First-principles data

Crystal; System; Method; Remark; Result
GaCl3 adsorbed on the α-cristobalite SiO2 (101) surface (4.9 single silanols nm⁻²); coverage 0.61 per nm², intact; r²SCAN+rVV10; -; "d_min(Ga_ads-O_surf) 2.00 angstrom; minimum H-bond length, surface O-H···Cl (H···acceptor distance) 2.26 angstrom; maximum adsorption-induced Ga–Cl bond length change 0.059 angstrom"
GaMe3 adsorbed on hydroxylated monoclinic HfO2(-111), with 2.3 terminal OH, 2.3 bridging OH and 2.3 H2O per nm²; coverage 0.76 per nm², intact; r²SCAN+rVV10; a bond of the surface opens; "d_min(Ga_ads-O_surf) 2.06 angstrom; maximum adsorption-induced Ga–C bond length change 0.043 angstrom"